Simulation summary

rearranged amorphous SiO₂ with OH, then modified by adding 2.8 HCl per nm², recoil ejection of Cl from the surface, kick along the outward normal to the Cl atom, which has no covalent bonds to the surface and lies 0.25 Å below the highest atom, 1.45 nm² cell at 0 K, one trajectory after a recoil of 1.915 eV, the departing fragment being the kicked atoms with any ligands that hung on them, less any that have broken away by r2SCAN molecular dynamics (remark: may be off, as the trajectory didn't conserve energy well; a learned potential made the glass) -> force pulling the departing fragment back (at 185.8 fs) 0.91 eV/Å, force pulling the departing fragment back (at 233.8 fs) 0.16 eV/Å